With ωB97X-D3(BJ), we obtain for gaseous GeO⁺ (doublet, cation of: germanium monoxide) a zero-point energy correction of 0.048 eV and a harmonic frequency ω_e of 772 cm-1.

With ωB97X-D3(BJ), we obtain for gaseous Si(iPr)F3⁻ (doublet, anion of: trifluoro(isopropyl)silane) (remark: the ion is at best metastable) a zero-point energy correction of 2.751 eV.

Calculations on gaseous SF2⁺ (doublet, cation of: sulfur difluoride) with ωB97X-D3(BJ) yield a zero-point energy correction of 0.152 eV.

With ωB97X-D3(BJ), we obtain for gaseous SiH3Br (name: bromosilane) a zero-point energy correction of 0.710 eV, a lowest harmonic vibrational frequency of 442 cm-1 and a highest harmonic vibrational frequency of 2288 cm-1.

Calculations on gaseous Ge(allyl)Cl3⁺ (doublet, cation of: (allyl)trichlorogermane) with ωB97X-D3(BJ) yield a zero-point energy correction of 2.031 eV.

Calculations on gaseous BiH⁺ (doublet, cation of: bismuth monohydride) with ωB97X-D3(BJ) yield a zero-point energy correction of 0.121 eV and a harmonic frequency ω_e of 1950 cm-1.

Calculations on gaseous B(CF3)Cl2⁺ (doublet, cation of: dichloro(trifluoromethyl)borane) with ωB97X-D3(BJ) yield a zero-point energy correction of 0.561 eV, a lowest harmonic vibrational frequency of 17 cm-1 and a highest harmonic vibrational frequency of 1410 cm-1.

Calculations on gaseous In(O)H⁺ (doublet, cation of: hydridooxoindium) with ωB97X-D3(BJ) yield a zero-point energy correction of 0.227 eV.

With ωB97X-D3(BJ), we obtain for gaseous Sn(allyl)Cl3⁻ (doublet, in loosely held pieces, anion of: (allyl)trichlorotin) a zero-point energy correction of 1.907 eV.

Calculations on gaseous SiMeCl⁺ (doublet, cation of: chloro(methyl)silicon) with ωB97X-D3(BJ) yield a zero-point energy correction of 1.022 eV, a lowest harmonic vibrational frequency of 77 cm-1 and a highest harmonic vibrational frequency of 3188 cm-1.

Calculations on gaseous MoO2(NEt2)⁺ (singlet, cation of: (diethylamido)dioxomolybdenum) with ωB97X-D3(BJ) yield a zero-point energy correction of 3.995 eV.

Calculations on gaseous AlH2Et⁺ (doublet, cation of: ethyldihydridoaluminium) with ωB97X-D3(BJ) yield a zero-point energy correction of 2.051 eV.

With ωB97X-D3(BJ), we obtain for gaseous ZnEt(tBu)⁺ (doublet, cation of: (tert-butyl)(ethyl)zinc) a zero-point energy correction of 5.017 eV.

With ωB97X-D3(BJ), we obtain for gaseous SnMe(NMe2)2 (name: bis(dimethylamido)(methyl)tin) a zero-point energy correction of 5.438 eV.

Calculations on gaseous TaCl(OEt)⁻ (triplet, anion of: chloro(ethoxo)tantalum) with ωB97X-D3(BJ) (remark: a ground state's spin is unsure) yield a zero-point energy correction of 1.927 eV.

With ωB97X-D3(BJ), we obtain for gaseous GeCl2(OH2)⁻ (doublet, in loosely held pieces, anion of: aquadichlorogermanium) a zero-point energy correction of 0.709 eV, a lowest harmonic vibrational frequency of 21 cm-1 and a highest harmonic vibrational frequency of 3821 cm-1.